α-quartz GeO2 (space group P3121), fluorine interstitial defect by r2SCAN meta-GGA (remark: the spin is unsure; a lower state may be missing; the guest may have taken a host atom's site) -> unpaired electrons (charge +2) 1, local moment on the F atom (charge +2, in its PAW sphere) 0.01 μB
H_i defect in amorphous In-Ga-Zn oxide, cation ratio In:Ga:Zn = 1:2:1, 171-atom supercell, sample 5 by HSE06 (relaxed in HSE06) + transition-state theory with r2SCAN prefactors (remark: a learned potential made the glass; the activation energy is too high, to judge by measurements; the highest saddle's energy is only estimated) -> log10 of the defect's diffusivity in cm²/s (charge +1, at 100 °C) -16.7, log10 of the defect's diffusivity in cm²/s (charge +1, at 200 °C) -13.5, log10 of the defect's diffusivity in cm²/s (charge +1, at 300 °C) -11.5, log10 of the defect's diffusivity in cm²/s (charge +1, at 400 °C) -10.0
V_O near the a-Al2O3/a-SiO2 interface, 0.6 angstroms inside the Al2O3 (amorphous) from interface 1 by r2SCAN meta-GGA (remark: one site in one model; a lower structure may be missing; the same calculation in HSE06 missed its lab check) -> transition level above valence band of amorphous Al2O3 (+2/0) 1.78 eV
In-Zn-O in the amorphous phase (In:Zn at. ratio 1:5), Zn atom (bonded to 4 O; 3.21 Å from the defect) at interstitial H (charge -1; as a hydroxyl; nearest metals Zn at 2.3 Å, Zn at 2.3 Å, Zn at 2.6 Å, Zn at 2.7 Å and Zn at 2.9 Å) by HSE06 on r2SCAN geometries (remark: such values missed their lab check; a learned potential made the glass; it may ionize in a larger cell; metals trap two of the electrons, and in HSE06 such forms are almost never as stable as charge +1) -> quadrupole coupling C_Q of ⁶⁷Zn 16.2 MHz
a-HfO2 with a surface OH coverage of 6.7 per nm², reaction O-H* + MoO2Cl2 → O-MoOCl2(OH)*, in-plane cell area 1.19 nm² by r2SCAN+rVV10 (remark: not checked against measurements; one patch of a glass that a learned potential made) -> reaction energy (from the separated reactants to the adsorbed products) -1.62 eV
Si(001)-(2×1) with all other surface sites capped by H, reaction GeH3* + H* → GeH2* + H2(g) (elimination from an adsorbed fragment; the group's H leaves with the other site's H, and its Ge atom bonds to that site) at the two atoms of one dimer (Si-GeH3 and Si-H), in-plane supercell area 2.36 nm² by rev-vdW-DF2//r2SCAN+rVV10 (remark: not checked against measurements; a lower path may exist; the saddle may be that of another motion) -> activation barrier 2.44 eV, reverse barrier (from the adsorbed products) 1.32 eV
orthorhombic NiSi (space group Pnma), 0.2 at.% Ni-rich by PBEsol + transition-state theory with r2SCAN vibrations (remark: the same calculation in r2SCAN missed its lab check on diffusion in compounds; a lower path may exist) -> Arrhenius activation energy at 300 °C of the net-transport (not tracer) diffusivity of Ni (along b) 1.47 eV, log10 of the net-transport (not tracer) diffusivity of Ni in cm²/s at 100 °C (along b) -26.3, log10 of the net-transport (not tracer) diffusivity of Ni in cm²/s at 300 °C (along b) -19.3, log10 of the net-transport (not tracer) diffusivity of Ni in cm²/s at 400 °C (along b) -17.4
Cl_O in free-standing monolayer BiOCl by HSE06 hybrid DFT -> most stable charge with Fermi level in mid gap 1 e, highest stable charge 1 e, lowest stable charge -1 e
gaseous Nb(NtBu)Cl2⁻, triplet, anion of: (tert-butylimido)dichloroniobium by ωB97M-V//ωB97X-D3(BJ) (remark: the singlet is spin-contaminated, so the true gap may differ much; a ground state's spin is unsure) -> electronic energy of the singlet relative to the triplet 0.09 eV
abstraction reaction YCl3 + H → YCl2 + HCl in the gas phase by transition-state theory with Eckart tunneling on ωB97M-V//ωB97X-D3(BJ) (remark: not checked against measurements) -> log10 of the reaction probability per collision (100 °C, high-pressure limit) -10.6, log10 of the reaction probability per collision (200 °C, high-pressure limit) -8.3, log10 of the reaction probability per collision (300 °C, high-pressure limit) -6.9, log10 of the reaction probability per collision (400 °C, high-pressure limit) -6.0
one Ir atom on free-standing monolayer h-BN with a 21.8° tilt boundary of pentagons and heptagons, with N-N bonds by HSE06+rVV10 on r2SCAN+rVV10 geometries (remark: not checked against measurements; the highest hop lies on one face, not in the crossing) -> barrier to pass through the sheet from its deepest site 2.11 eV
the gas-phase reaction GeMe4 → GeMe3 + Me by a collision-limit estimate on ωB97M-V//PBE0-D3(BJ) (remark: not checked against measurements) -> log10 of an upper bound on the high-pressure rate constant in s⁻¹ (200 °C) -18.2, log10 of an upper bound on the high-pressure rate constant in s⁻¹ (300 °C) -11.7, log10 of an upper bound on the high-pressure rate constant in s⁻¹ (400 °C) -7.2
In-Ga-O in the amorphous phase (In:Ga at. ratio 3:1), O atom (neighbours Ga at 1.91 Å (which has 5 O), In at 2.23 Å (6 O), In at 2.25 Å (6 O), In at 2.36 Å (5 O)), 1 eV broadening applied, energies calibrated with the experimental ZnO peak, for defect-free quenched realization 1 after reorganising to a lower-energy structure by r2SCAN with a full core hole (remark: not checked against measurements; a learned potential made the glass) -> peak cross-section of the O K-edge absorption (1st of 2 peaks) 1.49 Mb, peak cross-section of the O K-edge absorption (2nd of 2 peaks) 0.87 Mb
amorphous Ga-Zn oxide (Ga:Zn = 5:1), Zn atom (neighbours O at 1.94, 1.98, 2.10, 2.10 and 2.36 Å; nearest metal Ga at 2.81 Å; 7.09 Å from the defect) at an O vacancy holding one H (charge 0; as H on metal; the missing O was bonded to 3 Ga; nearest metals Ga at 1.7 Å, Ga at 1.8 Å, Ga at 2.4 Å, Ga at 3.4 Å and Ga at 3.7 Å) by r2SCAN meta-GGA (remark: not checked against measurements; a learned potential made the glass; the isotropic part lacks core polarization; this form is never the stable one in HSE06) -> isotropic ⁶⁷Zn hyperfine coupling 7.4 MHz, principal ⁶⁷Zn hyperfine value (smallest in size) 6.4 MHz, principal ⁶⁷Zn hyperfine value (middle in size) 6.7 MHz, principal ⁶⁷Zn hyperfine value (largest in size) 9.3 MHz
SiO2(101) (α-cristobalite, single SiOH: 4.9 nm⁻²), surface O atom (bonded to Si, and to Mo of the adsorbate; 0.4 Å below the adsorbate-free surface's top heavy atom) beside the adsorbed product of the step O-MoCl4* + HCOOH → O-MoCl3(O2CH)* + HCl (earlier: MoCl5 binds at O-H and loses Cl as HCl), adsorbate coverage of 0.61 per nm² by PBEsol ΔSCF on r2SCAN+rVV10 geometries (remark: its lab check passed, but had no case like this; the product may have lower forms) -> core-level O 1s binding energy (from the vacuum level of the adsorbate-free surface, calibrated to one measured line) 538.56 eV, core-level O 1s binding-energy shift (relative to the substrate's own line) 0.61 eV
freestanding Ga2O3 membrane with (-201) faces and 6 cation layers, taken from the β polymorph (C2/m), indices based on a 12.2 × 3.0 × 5.8 Å unit cell, 2×1 supercell, coverage of 2 HCl per 45 Å² on each side by r2SCAN+rVV10 (remark: not checked against measurements) -> mean bond length in cation layer 1 (counted from the surface, mean of both faces) 1.972 Å, mean bond length in cation layer 2 (counted from the surface, mean of both faces) 1.923 Å, mean bond length in cation layer 3 (counted from the surface, mean of both faces) 1.932 Å
the gas-phase dissociative ionization e⁻ + LaOCl → LaCl + O⁺ + 2 e⁻ by CCSD(T)//ωB97X-D3(BJ) (remark: not checked against measurements; a ground state's spin is unsure) -> thermochemical threshold energy at 0 K 21.22 eV
gaseous RuCl(OH)⁻, quartet, anion of: chloro(hydroxo)ruthenium by ωB97X-D3(BJ) -> Hirshfeld charge on the Ru atom -0.09 e, Hirshfeld charge on the Cl atom -0.49 e, Hirshfeld charge on the hydroxo ligand -0.42 e, Hirshfeld spin population on the Ru atom 2.74, Hirshfeld spin population on the Cl atom 0.12, Hirshfeld spin population on the hydroxo ligand 0.14
bare Cu(111), tricarbonyl(2,3-dimethylbutadiene)ruthenium adsorbed on a full inhibitor layer of acetic acid (bound by AcOH → C2H3O2* + ½ H2; 6.7 per nm²), less one molecule per cell,, 1.48 nm² cell by rev-vdW-DF2//r2SCAN+rVV10 (remark: not checked against measurements; the inhibitors move aside, over an unknown barrier) -> molecular adsorption energy (negative if bound) -0.49 eV
In-Zn-O in the amorphous phase (In:Zn at. ratio 1:3), O atom (bonded to 2 In and 2 Zn; 2.84 Å from the defect) at interstitial H (charge +1; as a hydroxyl; nearest metals Zn at 2.1 Å, Zn at 2.4 Å, In at 2.6 Å, In at 2.7 Å and Zn at 2.7 Å) by r2SCAN meta-GGA (remark: such values missed their lab check; a learned potential made the glass; includes a lasting rearrangement of the glass; the sign means little, as η is near 1) -> quadrupole coupling C_Q of ¹⁷O 1.44 MHz, field-gradient asymmetry η 0.90
C vacancy near the interface of SiO2 on 4H-SiC(11-20), 0.8 Å into the 4H-SiC from interface 2, at a site bonded to 1 O + 3 Si by HSE06 hybrid DFT (remark: one site in one model; the defect moves or rebonds away from this site; includes a wider rearrangement of the stack; this method missed its lab check) -> effective correlation energy U (charge +1) -0.36 eV, effective correlation energy U (charge 0) 1.79 eV, effective correlation energy U (charge -1) -0.11 eV
beta-Si3N4 (space group P63/m), oxygen interstitial defect, charge -1, spin 1/2, about Cs symmetry, nucleus: N with 3 Si at 1.74 to 1.75 Å, 2.5 Å from the atom with the most spin by HSE06 hybrid DFT (remark: this charge is never the stable one) -> isotropic ¹⁴N hyperfine coupling a 6.20 MHz, axial ¹⁴N hyperfine coupling b (A∥ = a + 2b) 3.69 MHz, quadrupole coupling eQVzz/h of ¹⁴N -2.36 MHz, field-gradient asymmetry η 0.10, net spin on the atom (in its Voronoi cell) 0.060 electrons, net s spin on the atom (in its PAW sphere) 0.003 electrons
the gas-phase protolysis Pt(MeCp)(CH3)3 + CH3OH → Pt(CH3O)(MeCp)(CH3)2 + CH4 by ωB97M-V//ωB97X-D3(BJ) (remark: this method missed its lab check on transition metals' reaction enthalpies) -> reaction enthalpy at 298 K 23.5 kJ/mol, Gibbs energy of reaction at 100 °C and 1 bar 39.4 kJ/mol, Gibbs energy of reaction at 200 °C and 1 bar 43.3 kJ/mol, Gibbs energy of reaction at 300 °C and 1 bar 47.0 kJ/mol, Gibbs energy of reaction at 400 °C and 1 bar 50.7 kJ/mol
cyclo[C(CHC)CCHCHCH] adsorbed on Ru(0001) by optB88-vdW//rev-vdW-DF2 (remark: the same calculation in rev-vdW-DF2 missed its lab check) -> formation energy (against CH4(g) and H2(g)) 7.00 eV
InGaZnO4 in the amorphous state, O atom (neighbours Ga at 1.85 Å (which has 3 O), In at 2.07 Å (6 O), In at 2.08 Å (5 O); 2.69 Å from the defect) at an O vacancy holding one H (charge +1; as H on metal; the missing O was bonded to 2 Ga and 1 Zn; nearest metals Ga at 1.8 Å, Zn at 2.0 Å, Ga at 2.8 Å, In at 2.9 Å and In at 3.4 Å) by HSE06 ΔSCF on r2SCAN geometries (remark: not checked against measurements; a learned potential made the glass; includes a lasting rearrangement of the glass; without the cell's charged background, about 0.2 eV higher per unit of positive charge) -> core-level O 1s binding-energy shift (relative to its element's mean in the defect-free film) 0.20 eV
adsorbate-free Mo (110) facet, C atom (bonded to H, N and C, and to 2 Mo of the surface) of intact adsorbed pyridine, adsorbate coverage of 0.89 per nm² by r2SCAN ΔSCF on r2SCAN+rVV10 geometries (remark: not checked against measurements) -> core-level C 1s binding-energy shift (relative to C bonded to H, N and C in gaseous pyridine, after adding the adsorbate-free surface's work function) -1.59 eV, initial-state part of the C 1s shift (relative to C bonded to H, N and C in gaseous pyridine, after adding the adsorbate-free surface's work function) 1.58 eV, final-state (screening) part of the C 1s shift (relative to C bonded to H, N and C in gaseous pyridine, after adding the adsorbate-free surface's work function) -3.17 eV
hydroxylated α-Al2O3(0001), with 15.3 bridging OH per nm², Al atom (bonded to 3 Br, and to 3 O of the surface) of intact adsorbed AlBr3, coverage 0.73 per nm² by PBEsol ΔSCF on r2SCAN+rVV10 geometries (remark: its lab check passed, but had no case like this; its calibration, in a metal, may not carry over) -> core-level Al 2p3/2 binding energy (from the vacuum level of the adsorbate-free surface, calibrated to one measured line) 78.50 eV
electron-attachment-induced OH loss from gas-phase PtO(OH) giving PtO⁻ by PBE0-D3(BJ)//ωB97X-D3(BJ) (remark: not checked against measurements) -> thermochemical threshold energy at 0 K 1.27 eV
conversion of AlF* + H* to Al* + HF* over RuAl(100) with Al termination by harmonic transition-state theory on rev-vdW-DF2 (remark: this method missed its lab check on barriers; a lower path, on which other bonds change too, may exist) -> log10 of the backward rate constant in s⁻¹ (300 °C, per site at unit coverages) 9.1
zinc-blende GaAs (space group F-43m), interstitial C, charge 0, spin 1, about Cs symmetry, nucleus: C with 1 As at 1.84 Å and 2 Ga at 1.97 Å, part of the defect and with the most spin by HSE06 hybrid DFT -> principal ¹³C hyperfine value (smallest in size) 7.24 MHz, principal ¹³C hyperfine value (middle in size) 20.3 MHz, principal ¹³C hyperfine value (largest in size) 101 MHz, core-polarization part of the isotropic ¹³C hyperfine coupling -41.1 MHz
Ta(NH2)Cl2* → Ta(HCl)(NH)Cl* on the N-terminated ε-TaN(10-11) surface by rev-vdW-DF2 (remark: this method puts whole depositions too far uphill) -> reaction energy (each species adsorbed separately) 1.64 eV
gaseous MoOFCl⁻, doublet, anion of: chlorofluorooxomolybdenum by ωB97M-V//ωB97X-D3(BJ) -> electronic energy of the quartet relative to the doublet 0.37 eV